Crystal & Space group & Method & E$_f$ [eV/atom] \\
\hline
O1 Ta1 Te1 & Cmmm, orthorhombic & PBE & -1.1 \\